a-SiO2 with an OH site density of 4.1 sites/nm², reaction [C2H3O2]* + Mo(CO)6 → [C2H3O2]Mo(CO)5* + CO at a full inhibitor layer of acetic acid (bound by AcOH + OH* → C2H3O2* + H2O; 3.4 per nm²), 1.45 nm² cell / optB88-vdW//r2SCAN+rVV10 (remark: not checked against measurements; one patch of a glass that a learned potential made; the slab has a lower form) / reaction energy to the adsorbed products, relative to the separated reactants -0.02 eV / ΔE_rxn (separated reactants → separated products) 0.24 eV
RhAl/Hf0.5Zr0.5O2/RhAl capacitor (polar Pca2_1 (001) film, (110) electrodes, short-circuited), 8 cation planes thick, ordered alloy, CsCl-type RhAl strained to fit the film, abrupt single-domain model, polarization counted from cubic fluorite, planes counted from the interface that the polarization points away from / r2SCAN+rVV10 (remark: not checked against measurements) / cation ⟨q_Bader⟩ in cation layer 7 2.67 e / cation ⟨q_Bader⟩ in cation layer 8 2.41 e